First-principles data

With PBEsol, we obtain for Ca4Po3S (Pm-3m) (remark: without LO-TO splitting) a highest-frequency Γ mode without LO–TO splitting of 192 cm-1.

Calculations on CGe2Si5 (P3m1) with r2SCAN yield an average volume per atom of 18.5 Å³ per atom.

Calculations on Zn4HgO5 (I4/m) with BLYP yield a N(E) within ~0.2 eV of E_F of 0.092 states/eV per atom.

With HSE06, we obtain for cubic AlAuHf (No. 216) (under biaxial strain of +0.5% in the (001) plane) a calculated smallest direct gap of 1.096 eV.

Calculations on hexagonal NiHf6Ge2 (No. 189) with HSE12s yield an average volume per atom of 19.1 Å³ per atom.

With PET-OMat-S+D3(BJ) (machine-learned potential), we obtain for Ba2PtSe (R-3m) a formation energy per atom of -1.26 eV per atom.

Calculations on Ba3SrTa2O9 (P63/m) with r²SCAN+D3(BJ) yield an orientationally averaged electronic relative permittivity ε_r,∞ of 3.728, an orientationally averaged refractive index in the long-wavelength limit of 1.931 and an extraordinary minus ordinary refractive index of -0.082.

With HSE12s, we obtain for VPd (P4/mmm) a calculated VBM–CBM gap of 0.00 eV.